DFT results

According to r2SCAN on HSE06 geometries, Ge on Al's site next to a vacancy of Al in wurtzite AlN [P63mc] (charge +1, spin 3/2, about Cs symmetry, nucleus: Al with 4 N at 1.87 to 1.90 Å, 3.18 Å from the atom with the most spin, mean of 2 alike) has a ²⁷Al quadrupolar coupling constant of 3.79 MHz and a net spin within the atom's Voronoi cell of -0.002 electrons.
According to HSE06, aluminum-site niobium in sapphire (aluminum(III) oxide) (charge 0, spin 1, about C3 symmetry, nucleus: Al with 6 O at 1.84 to 2.00 Å, 3.49 Å from the atom with the most spin, mean of 3 alike) has a ²⁷Al quadrupolar coupling constant of -4.99 MHz, a ηQ of 0.39, a net spin within the atom's Voronoi cell of 0.004 electrons, a s-orbital spin population in the atom's PAW sphere of 0.002 electrons, a p contribution to the site's PAW-sphere spin magnetisation of 0.002 electrons and an atomic d spin population ρd (PAW sphere) of 0.001 electrons.
At the r2SCAN on HSE06 geometries level, the complex formed by boron-site aluminum and a boron-on-nitrogen antisite in h-boron nitride [P6₃/mmc, no. 194] (at the measured lattice, charge +1, spin 1/2, about Cs symmetry, nucleus: Al with 3 N at 1.77 to 1.99 Å, part of the defect, 2.19 Å from the atom with the most spin) (remark: the sign means little, as η is near 1) shows a ²⁷Al quadrupolar coupling constant of 14.7 MHz.
According to PBEsol on HSE06 geometries, the complex formed by hafnium-site aluminum and hafnium-site titanium in ordered Hf₀.₅Zr₀.₅O₂ [Pc, no. 7] (polar orthorhombic phase, Hf and Zr in alternate (001) planes, charge 0, spin 1/2, about C1 symmetry, nucleus: Al with 6 O at 1.87 to 2.02 Å, part of the defect, 1.87 Å from the atom with the most spin) (remark: a lower, rearranged state exists) has a ²⁷Al quadrupolar coupling constant of -5.53 MHz and a net spin within the atom's Voronoi cell of -0.007 electrons.